Simulation summary

With r2SCAN, we obtain for CuS$_{2}$ (copper sulfide) [P-42$_{1}$m] a spin polarisation of the current, negative for the minority spin of 0.00 %, a lowest plasma frequency of any direction of 2.95 eV, a highest plasma frequency of any direction of 3.01 eV, a resistivity times mean free path of 18.3 10⁻¹⁶ Ω m², a resistivity times mean free path, along the best axis of 18.0 10⁻¹⁶ Ω m² and a resistivity times mean free path, along the worst axis of 18.9 10⁻¹⁶ Ω m². Calculations on SrHo$_{2}$Te$_{3}$ (strontium holmium telluride) [P-3m1] with r2SCAN yield a spin polarisation of the current, negative for the minority spin of 0.00 %, a lowest plasma frequency of any direction of 1.35 eV, a highest plasma frequency of any direction of 3.49 eV, a resistivity times mean free path of 32.8 10⁻¹⁶ Ω m², a resistivity times mean free path, along the best axis of 23.8 10⁻¹⁶ Ω m² and a resistivity times mean free path, along the worst axis of 136.4 10⁻¹⁶ Ω m².